Calculated properties

When an O atom (bonded to 1 In, 1 Ga and 1 Zn; 3.72 Å from the defect) at interstitial H (charge -1; as a hydroxyl; nearest metals Ga at 2.4 Å, In at 2.6 Å, Ga at 2.7 Å, Zn at 2.8 Å and In at 3.3 Å) in a-InGaZnO₄ is calculated with LAK on r2SCAN geometries (remark: such values missed their lab check; a learned potential made the glass; it may ionize in a larger cell; metals trap two of the electrons, and in HSE06 such forms are almost never as stable as charge +1), the quadrupole coupling C_Q of ¹⁷O is 4.70 MHz.